| compound | symmetry | case | theory | lattice constant a [Å] | lattice constant c [Å] | density [g/cm³] | mean distance to the nearest neighbour [Å] | shortest distance from Mo to its first shell of neighbours [Å] | longest distance from Mo to its first shell of neighbours [Å] |
|---|---|---|---|---|---|---|---|---|---|
| ZrMoN | P4/nmm, no. 129 | +1% [110] uniaxial strain | DFT-r2SCAN | 3.230 | 7.783 | 8.228 | 2.214 | 2.187 | 2.187 |